Calculated properties

Hf3Zr2N4 (space group C2/m, no. 12)
functional: r2SCAN meta-GGA
shortest Hf nearest-neighbour distance: 2.207 Å
distance from Hf to its farthest first-shell neighbor: 2.288 Å

TiHfZrTaSe8 (space group Cm, no. 8)
functional: r²SCAN+D3(BJ)
shortest Hf nearest-neighbour distance: 2.608 Å
distance from Hf to its farthest first-shell neighbor: 2.690 Å